Simulation summary

| Crystal | Space group | System | Theory | Calculated band gap [eV] |
|---|---|---|---|---|
| CaCrCoC2 | I-4m2, No. 119 | ++− spin pattern | LDA | 0.00 |
| AgInGeS4 | I-4, No. 82 | - | HSE06 | 2.78 |
| SrLu2HfO6 | R-3, No. 148 | - | r²SCANh | 5.37 |
| W4ReMo3Sn4 | Amm2 | - | SG4 | 0.00 |